Computed values

Crystal & Symmetry & Case & Functional & Remark & Density of electronic states g(E) within roughly 0.4 eV on either side of the Fermi level [states/eV per atom] \\
\hline
NiSnSe & P213 & -3% biaxial strain in the (111) plane & DFT-LDA & - & 0.356 \\
Ag2Mg & Fd-3m & - & DFT (r2SCAN) & doubtful: the k-mesh, or the interpolation on it, may be too coarse & 0.397 \\